Calculated properties

* Fm-3m MgO(100) on Fd-3m Ge(100): r²SCAN+rVV10 work of separation 0.38 J/m², shortest distance across 3.11 Å, interface dipole -0.23 eV
* TiIr3(100) (Pm-3m)/CaGe2O5(010) (P-1): r²SCAN+rVV10 (remark: this method failed a lab check: work of separation) work of separation 2.33 J/m²
* Ti2AlN(0001) (P6_3/mmc)/NbAs2(10-1) (C2/m): r²SCAN+rVV10 work of separation 3.33 J/m², shortest distance across 2.34 Å, contact potential -0.20 eV
* InGaP2(112) (P-4m2) [zincblende (110)]/ZnGa2O4(110) (Fd-3m): r²SCAN+rVV10 work of separation 1.34 J/m², shortest distance across 1.98 Å, interface dipole -0.09 eV
* TiH2(101) (I4/mmm)/RbDyS2(0001) (R-3m): r²SCAN+rVV10 (remark: this method failed a lab check: work of separation) work of separation 0.28 J/m²
* Ag(111)/ZnO(11−20): r²SCAN+rVV10 (remark: this method failed a lab check: a work of adhesion's change between two substrates) work of separation 1.09 J/m², work of adhesion (at most twice the metal's surface energy) 1.09 J/m², contact angle 97 degrees
* CoGe2(201) (Cmce)/Cu3Al(021) (Pmmn): r²SCAN+rVV10 work of separation 2.42 J/m², shortest distance across 2.32 Å, contact potential 0.04 eV
* HfB2(10-11) (P6/mmm)/BeO(11-20) (P6_3mc): r²SCAN+rVV10 (remark: this method failed a lab check: work of separation) work of separation 0.54 J/m²
* Cmc21 Si2N2O(110) on R-3m B6O(0001): r²SCAN+rVV10 work of separation 2.79 J/m², shortest distance across 1.50 Å, interface dipole -0.23 eV
* P63/mmc Ti2AlC(0001) on P-4m2 Ga2AsP(112) [zincblende (110)]: r²SCAN+rVV10 (remark: this method failed a lab check: work of separation) work of separation 3.27 J/m²
* HfSe2(0001) (P-3m1)/CaMg2Bi2(0001) (P-3m1): r²SCAN+rVV10 work of separation 0.54 J/m², shortest distance across 2.74 Å, interface dipole 1.34 eV
* Au(001)/LaB6(111): r²SCAN+rVV10 work of separation 1.88 J/m², work of adhesion (at most twice the metal's surface energy) 1.88 J/m², contact angle 69 degrees, spacing 1.81 Å
* Be(0001)/ReB2(10−10): r²SCAN+rVV10 work of separation 4.22 J/m², work of adhesion (at most twice the metal's surface energy) 3.99 J/m², contact angle 0 degrees, spacing 1.68 Å
* NaTmS2(0001) (R-3m)/TbPO4(100) (I4_1/amd): r²SCAN+rVV10 work of separation 0.36 J/m², shortest distance across 2.32 Å, interface dipole -0.63 eV
* CoAl(110) (Pm-3m)/Ba2MgWO6(110) (Fm-3m): r²SCAN+rVV10 (remark: this method failed a lab check: work of separation) work of separation 1.41 J/m²
* ScAl3(110) (Pm-3m)/CuInS2(110) (I-42d): r²SCAN+rVV10 (remark: this method failed a lab check: work of separation) work of separation 1.86 J/m²